Calculated properties

Calculations on Ag1 Al1 Cu2 in #40 with SCAN yield an electronic DOS in a window of about ±0.2 eV centered on the Fermi energy of 0.295 states/eV per atom. Calculations on Ag1 Ir1 La2 in #123 with HISS+SOC yield an electronic DOS in a window of about ±0.2 eV centered on the Fermi energy of 0.590 states/eV per atom and an average electron speed at the Fermi level of 6.329 10⁵ m/s. Calculations on Ca1 Mn1 Pt1 Si2 in #119 with DFT-PBEsol yield a lowest Γ-point phonon frequency excluding acoustic modes (imaginary reported as negative) of 156.4 cm^-1. With HSE12s, we obtain for ordered YOCl₀.₅I₀.₅ in #99 a calculated energy gap of 4.5 eV. With PET-OMat-S (machine-learned potential), we obtain for In2BiSb in P-4m2 a ΔH_mix relative to InSb (F4̄3m) and InBi (F4̄3m) of 1.234 meV/atom. Calculations on Al1 Cu1 Ga1 Ta1 in #47 with PET-MAD-S 1.6 (machine-learned potential) yield a VRH shear modulus G of 72.22 GPa, a Young's modulus (Voigt–Reuss–Hill average) of 183.0 GPa, a ν (Hill average) of 0.267, an isotropic aggregate V_P of 4.829 km/s, a polycrystalline transverse sound velocity of 2.723 km/s and an elastic Debye temperature θ_D of 369.5 K. With r²SCAN0, we obtain for ordered RbNaSe₀.₅Te₀.₅ in #99 (on the lattice of Cs2Na2SeTe) a calculated lowest direct band-gap energy E_dir of 3.494 eV. With DFT-PBEsol, we obtain for ordered In₁.₇₅Al₀.₂₅NP in #156 a lowest Γ-point phonon frequency excluding acoustic modes (imaginary reported as negative) of 26.16 cm^-1.